DFT results

Crystal, Space group, Case, Theory, Remark, Result
ZrNb2MoS8, Imm2, -, optB88-vdW, "doubtful: a missing or small moment may come from starting with too little spin, or none", largest single-site spin moment (m_max) 0.010 μB
sodium silver phosphide Na2AgP, Cmcm, "neutral H interstitial, 32 atoms/cell", r2SCAN meta-GGA, -, largest displacement of a host atom 0.243 Å